DFT results

PBEsol at r²SCAN's lattice predicts that an interstitial H atom in CuAu-I ordered As₂GaIn (ordered model with (001) planes alternately In and Ga (mostly random in practice), defect charge +1, symmetry Cs) has a bond length H-As (at the defect, 64-site cell, one k-point) of 1.562 Å.